Calculated properties

NaMnAsO4 (Pnma, #62) / PBEsol+U (remark: not the ground state) / highest spin magnetic moment among all atomic sites: 4.656 Bohr magnetons